Calculations on CoSeO3·H2O (P21/c, monoclinic) with r2SCAN+U+rVV10 and HSE06 yield a strongest infrared line of 3412 cm-1, a strongest infrared line's intensity of 1228 km/mol, a total infrared intensity of 5339 km/mol and a highest polar longitudinal frequency of 3599 cm-1.

Calculations on CuLuSrSe$_{3}$ (Cmcm) with r2SCAN yield a strongest infrared line of 134 cm-1, a strongest infrared line's intensity of 360 km/mol, a total infrared intensity of 1142 km/mol and a highest polar longitudinal frequency of 206 cm-1.

With r2SCAN+U and HSE06, we obtain for Ti$_{2}$VO$_{10}$P$_{2}$ (P2$_{1}$/c) a strongest infrared line of 1021 cm-1, a strongest infrared line's intensity of 2617 km/mol, a total infrared intensity of 20514 km/mol and a highest polar longitudinal frequency of 1230 cm-1.

With r2SCAN, we obtain for MoLu$_{2}$O$_{6}$ (C2/c) a strongest infrared line of 718 cm-1, a strongest infrared line's intensity of 1138 km/mol, a total infrared intensity of 8084 km/mol and a highest polar longitudinal frequency of 880 cm-1.